DFT results

- Ga2Pt2Pd (space group #166): DFT-r2SCAN Ga NQCC (absolute value) 28.8 MHz, highest zero-field quadrupole resonance frequency of the Ga nuclei 14.4 MHz
- CsTiSnBr6 (space group C2): r2SCAN+U+rVV10 Ti NQCC (absolute value) 39.8 MHz, highest zero-field quadrupole resonance frequency of the Ti nuclei 8.53 MHz, main component Vzz of the EFG tensor at Sn -4.19 ×10²¹ V/m², Sn quadrupolar asymmetry parameter ηQ 0.96
- Ti2MnSi2 (space group P4/mbm): DFT-r2SCAN Mn NQCC (absolute value) 2.38 MHz, highest zero-field quadrupole resonance frequency of the Mn nuclei 0.714 MHz, main component Vzz of the EFG tensor at Si 1.52 ×10²¹ V/m², Si quadrupolar asymmetry parameter ηQ 0.90
- CaK3Rb3Br8 (space group #166): r2SCAN+rVV10 K NQCC (absolute value) 1.20 MHz, highest zero-field quadrupole resonance frequency of the K nuclei 0.628 MHz, main component Vzz of the EFG tensor at Ca 0.163 ×10²¹ V/m², Ca quadrupolar asymmetry parameter ηQ 0.00, Ca NQCC (absolute value) 0.161 MHz, highest zero-field quadrupole resonance frequency of the Ca nuclei 0.034 MHz
- TaVCrRu (space group P4mm): DFT-r2SCAN V NQCC (absolute value) 1.11 MHz, highest zero-field quadrupole resonance frequency of the V nuclei 0.238 MHz, main component Vzz of the EFG tensor at Cr 1.86 ×10²¹ V/m², Cr quadrupolar asymmetry parameter ηQ 0.00, Cr NQCC (absolute value) 6.74 MHz, highest zero-field quadrupole resonance frequency of the Cr nuclei 3.37 MHz
- Al2ZnAuLa (space group #119): DFT-r2SCAN Zn NQCC (absolute value) 10.3 MHz, highest zero-field quadrupole resonance frequency of the Zn nuclei 3.09 MHz, main component Vzz of the EFG tensor at Al -0.49 ×10²¹ V/m², Al quadrupolar asymmetry parameter ηQ 0.24, Al NQCC (absolute value) 1.73 MHz, highest zero-field quadrupole resonance frequency of the Al nuclei 0.512 MHz
- Al2Zr5Sb (space group #140): DFT-r2SCAN Sb NQCC (absolute value) 27.9 MHz, highest zero-field quadrupole resonance frequency of the Sb nuclei 8.36 MHz
- ScAlO3 (space group R-3): DFT-r2SCAN Al NQCC (absolute value) 1.76 MHz, highest zero-field quadrupole resonance frequency of the Al nuclei 0.528 MHz, main component Vzz of the EFG tensor at O -2.73 ×10²¹ V/m², O quadrupolar asymmetry parameter ηQ 0.85, O NQCC (absolute value) 1.69 MHz, highest zero-field quadrupole resonance frequency of the O nuclei 0.458 MHz
- CuLuSi (space group #194): DFT-r2SCAN Cu NQCC (absolute value) 34.4 MHz, highest zero-field quadrupole resonance frequency of the Cu nuclei 17.2 MHz, main component Vzz of the EFG tensor at Si 0.79 ×10²¹ V/m², Si quadrupolar asymmetry parameter ηQ 0.00
- Zn8Ni2Co (space group #71): DFT-r2SCAN Ni NQCC (absolute value) 4.29 MHz, highest zero-field quadrupole resonance frequency of the Ni nuclei 2.15 MHz
- Cu2EuGe2 (space group #139): DFT-r2SCAN Cu NQCC (absolute value) 2.73 MHz, highest zero-field quadrupole resonance frequency of the Cu nuclei 1.36 MHz, main component Vzz of the EFG tensor at Ge 7.19 ×10²¹ V/m², Ge quadrupolar asymmetry parameter ηQ 0.00, Ge NQCC (absolute value) 34.1 MHz, highest zero-field quadrupole resonance frequency of the Ge nuclei 5.68 MHz
- Ti2AuIn (space group Pmmn): DFT-r2SCAN In NQCC (absolute value) 181 MHz, highest zero-field quadrupole resonance frequency of the In nuclei 29.6 MHz